baddeleyite-type hafnia, point defect Rh<sub>i</sub>, spin-polarized, total moment 1 μB at charge state 0 and 0 μB at charge state -1 by DD-r2SCAN (remark: one charge is never the lowest (negative U); a lower electronic state was found; the host also self-traps holes; such values missed their lab check) → vertical emission energy if radiative (hole capture at charge -1) 3.36 eV